Computed values

| Crystal | Symmetry | System | Functional | Strain averaged over the two transverse directions [%] |
|---|---|---|---|---|
| GaScYN3 | No. 156 | +2% uniaxial strain along [11-20] | PBEsol | -0.572 |
| NbRuCoAl | P4mm | +2% uniaxial strain along [001] | PBEsol | -0.692 |
| Cd2SSe | P3m1 | -1.5% uniaxial strain along [0001] | PBE | 0.467 |
| YVO4 | I41/amd | +3% uniaxial strain along [110] | PBEsol | -1.233 |
| stannite SnFeCu2S4 | - | +4.5% uniaxial strain along [110] | PBE | -1.444 |
| Mn2NiO3 | P-3m1 | -1.6% uniaxial strain along [0001] | PBEsol | 0.227 |
| ordered W0.5Mo0.5S0.5Te1.5 | No. 156 | -2.4% uniaxial strain along [1-100] | rVV10 | 0.476 |
| CSi2 | No. 164 | +1.5% uniaxial strain along [11-20] | PBEsol | -0.225 |